Calculated properties

We ran r2SCAN on a Zn atom (bonded to 4 O at 1.99 to 2.10 Å) in amorphous In-Zn oxide (In:Zn = 1:2) (defect-free, quenched sample 6) (remark: such values missed their lab check; a learned potential made the glass) and found that its C_Q(⁶⁷Zn) is 15.4 MHz and its η (EFG) is 0.13.
When the transition state for diffusion of C into the Si/Ti-terminated C54-TiSi2(131) surface (axes a < b < c, 1.4 C atoms/nm², between its most stable site up to 2.15 Å deep and that 2.15 to 4.3 Å deep) is calculated with rev-vdW-DF2, the C local-mode frequency, lower of two normal to the migration path, host frozen is 315 1/cm and the larger of the two carbon normal-mode frequencies transverse to the reaction path with the host immobilized is 563 1/cm.
When the ligand transfer F* + HBr → Br* + HF, which hands Br to a top Al atom (originally bonded to 5 F) on α-AlF₃(011̄2) at its fivefold-coordinated site (1.92 nm² surface cell) is calculated with RPBE//r2SCAN+rVV10 (remark: r2SCAN+rVV10 missed its lab check on barriers; no saddle was found; the ligand ends on another atom), the barrier height measured from the adsorbed state is 0.74 eV.
We ran r2SCAN+rVV10 with HSE06 band edges + a polaron self-interaction correction on P on Cd's site in zinc-blende CdTe (space group F-43m) (in the growth that favours it most, with chemical potentials relative to the elements of 0 eV for P and -1.03 eV for Cd) (remark: not checked against measurements) and found that its formation energy (charge 0, Fermi level at VBM) is 2.12 eV.
When a surface F atom (bonded to Hf; accepting an H bond from F; 1.5 Å below the adsorbate-free surface's top heavy atom) beside intact adsorbed HF on HfO₂ (amorphous, 6.7 surface F per nm²) (adsorption density 0.84 nm⁻²) is calculated with r2SCAN on r2SCAN+rVV10 geometries (remark: one small patch, and a learned potential made the glass; the surface is metastable, as it has a lower form; at best metastable, as a reacted form is lower; a bond of the surface opens), the atoms-in-molecules (AIM) charge on F in the ground state is -0.75 e and the F Bader charge (core-hole state, incl. hole charge) is 0.02 e.
We ran harmonic transition-state theory on optB88-vdW//rev-vdW-DF2 on N₂O* decomposition to N₂* and O* on the (111) face of iridium carrying 3.1 acetylacetonate groups per square nanometer (1.61 nm² cell, acac: acetylacetonate) (remark: the same calculation in rev-vdW-DF2 missed its lab check on clean surfaces' barriers; the layer rearranges into a lower form than its reference; the layer has a lower arrangement that the search missed; the search may have missed a lower arrangement of the layer) and found that its common logarithm of the rate constant of the back reaction in s⁻¹ per site, at 300 °C and unit coverages is -1.0.
We ran RPBE on r2SCAN+rVV10 geometries on a short-circuited Mo(110)/Hf₀.₅Zr₀.₅O₂(001)/Mo(110) capacitor with a polar Pca2_1 film (8 cation planes thick, ordered alloy, bcc Mo strained to fit the film, abrupt single-domain model, polarization counted from cubic fluorite, with Ru in place of the metal of the electrode's first plane at its top interface, at the top electrode) (remark: the same calculation in r2SCAN+rVV10 missed its lab check; an electrode reconstructed; includes any change in the interface's bonding) and found that its switching-induced shift of the electron injection barrier (P away from minus toward the electrode) is -0.69 eV.
When the reaction Co(Me-amd)2(g) → Co(s) + 2 C2H4(g) + 4 HCN(g) + 3 H2(g) (Me-amd: N,N'-dimethylacetamidinate) is calculated with optB88-vdW//rev-vdW-DF2 (remark: this method missed its lab check, putting depositions too far uphill), the reaction energy without zero-point or thermal corrections is 6.65 eV, the reaction free energy at 200 °C with each gas at 1 bar is 0.20 eV, the reaction free energy at 300 °C with each gas at 1 bar is -0.92 eV and the reaction free energy at 400 °C with each gas at 1 bar is -2.04 eV.
When N on Si's site at the Si core of the basal 30° Shockley partial in hexagonal silicon carbide (space group P6₃mc, hexagonal) (4H polytype, Burgers vector 1/3⟨1-100⟩, line along ⟨11-20⟩, glide plane (0001), core structure: glide set, with its core atoms paired along the line, one defect per 12.3 Å of line) is calculated with r2SCAN (remark: this method missed its lab check in Si), the segregation energy to the dislocation with E_F at VBM + 0.44 eV, sign chosen so that positive means attraction is 2.92 eV and the segregation energy to the dislocation with E_F at VBM + 2.44 eV, sign chosen so that positive means attraction is 3.45 eV.
We ran HSE06 on r2SCAN geometries on an O atom (bonded to 2 In and 2 Ga; 3.99 Å from the defect) at an O vacancy holding one H (charge -1; as H on metal; the missing O was bonded to 2 In and 2 Ga; nearest metals Ga at 1.7 Å, Ga at 1.9 Å, In at 2.9 Å, In at 3.4 Å and In at 3.4 Å) in amorphous indium gallium zinc oxide with an atomic ratio of In:Ga:Zn = 3:2:1 (remark: such values missed their lab check; a learned potential made the glass; it may ionize in a larger cell; metals trap two of the electrons, and in HSE06 such forms are almost never as stable as charge +1; includes a lasting rearrangement of the glass) and found that its C_Q(¹⁷O) is -3.55 MHz.
We ran ωB97M-V//ωB97X-D3(BJ) on the gas-phase dissociative electron attachment e⁻ + Mg(SiMe3)Cl → Mg(SiMe3) + Cl⁻ (remark: not checked against measurements) and found that its thermochemical threshold at 0 K is 1.37 eV.
When non-polar orthorhombic HfO₂ (space group Pbcn) co-doped with 6.25 cat.% Mg and 12.5 cat.% Ta (zero stress, one Hf₂₆Ta₄Mg₂O₆₄ special quasirandom structure (SQS)) is calculated with r2SCAN (remark: not checked against measurements), the relative energy (polar Pca2_1 phase = 0) is -1.6 meV per formula unit.
We ran PBEsol ΔSCF on HSE06+D3(BJ) geometries on an O atom (bonded to 2 Hf at 1.92 to 1.96 Å with an angle of 137°; 4.7 Å from the defect's centre; 6.6 Å into the amorphous HfO2 from the other interface) at an O vacancy (charge 0; 5.2 Å into the amorphous HfO2 from the interface) in a stack of non-crystalline HfO₂ on top of a single WS₂ monolayer (remark: atoms' shifts narrowly missed their lab check; one small model of the interface) and found that its change in the same atom's O 1s binding energy on introducing the defect is -0.01 eV, its O 1s initial-state shift referenced to the same atom without the defect is 0.00 eV and its core-hole screening contribution to the O 1s shift with respect to the same atom in the absence of the defect is -0.01 eV.
We ran harmonic transition-state theory on r2SCAN+rVV10//rev-vdW-DF2 on scission of SiH₃CH₃* into CH₃* and SiH₃* on Si-terminated MoSi₂ (112) in its tetragonal form, precovered with 8.1 Cl atoms per nm² (surface cell area 1.24 nm²) (remark: the same calculation in rev-vdW-DF2 missed its lab check on clean surfaces' barriers; the surface itself rearranges; the layer rearranges into a higher form than its reference, and a lower one may exist; the layer has a lower arrangement that the search missed; may include a further rebuilding of the surface) and found that its common logarithm of the rate constant of the back reaction in s⁻¹ per site, at 300 °C and unit coverages is -0.8.
We ran HSE06 on the S-F pair (S_{Ge}–Fᵢ) in germanium (charge-state-specific ground-state geometry) and found that its relaxation volume of the defect with charge -1, electron chemical potential at the VBM is 11.8 Å^3, its relaxation volume for q = -1, E_F at the CBM is 3.6 Å^3, its min. slope of formation energy vs. (001) biaxial tensile strain across orientational variants of the defect, q = -1, E_F = VBM is -91 meV/%, its (dE_f/dε_∥)_max over orientations, (001) biaxial strain, tension positive, q = -1, E_F = E_VBM is -26 meV/%, its rate of change of the formation energy with uniaxial-stress tensile strain along [110], q = -1, Fermi energy at the valence band edge, lowest value over orientations is -70 meV/% and its formation energy change per unit tensile strain under [110] uniaxial stress, highest value over orientations, q = -1, E_F at the valence band maximum is 44 meV/%.
When Cd on Al's site in GaAl3P4 (space group P-43m) (an ordered alloy, in the growth that favours it most, with chemical potentials relative to the elements of -0.07 eV for Cd and -1.23 eV for Al) is calculated with r2SCAN with HSE06 band edges (remark: not checked against measurements), the formation energy (charge -1, Fermi level at VBM) is 1.73 eV and the formation energy (E_F = E_g/2) is 0.58 eV.